With DFT-LDA, we obtain for VBiO5 in C2/c (+0.75% biaxial strain in the (001) plane) an energy difference ΔE with respect to the unstrained lattice of 0.358 meV atom⁻¹ and an avg. in-plane stress (+ = tension) of 0.520 GPa. Calculations on tetragonal CaCu2S4Si in #121 (+0.8% uniaxial deformation along [100]) with DFT-LDA yield a cell volume per atom of 19 Å³/atom. With r2SCAN meta-GGA, we obtain for orthorhombic Mg2O7SrTi2 in #44 (under an applied pressure of 4 GPa) a cell volume per atom of 11 Å³/atom. With HSE12s, we obtain for cubic Fe4MgY in #216 (remark: doubtful) a cell volume per atom of 18 Å³/atom.